First-principles data

RbKSc2As2O (space group I4mm)
functional: HSE12s
calculated electronic band gap: 0.7 eV

Mg2AuGaSe4 (space group I-42m), (100) surface plane, 8.9 Å slab
functional: PBEsol
calculated electronic band gap: 1.2 eV

In3BiTe4 (space group I4/mmm), (100) surface plane, 12.5 Å slab
functional: HISS
calculated electronic band gap: 0.0 eV

W3Ag2 (space group C2/m), (001) surface plane, 7.9 Å slab
functional: r²SCAN
calculated electronic band gap: 0.0 eV

Cs5AuAs2 (space group R-3m)
functional: HSE12
calculated electronic band gap: 1.5 eV

vanadium dioxide (VO2) (space group I4/m), (100) surface plane, 15.0 Å slab
functional: HSE06
remark: doubtful
calculated electronic band gap: 0.4 eV
observed: bulk VO2 (monoclinic, P21/c): band gap = 0.7 eV (low-temperature semiconducting phase)

Hf2Ni2Sn (space group P4_2/mnm), (100) surface plane, 10.5 Å slab
functional: r²SCAN
calculated electronic band gap: 0.0 eV

Sb2AsS2 (space group C2/m), sheet, 2 layers
functional: HSE06+D3
calculated electronic band gap: 1.3 eV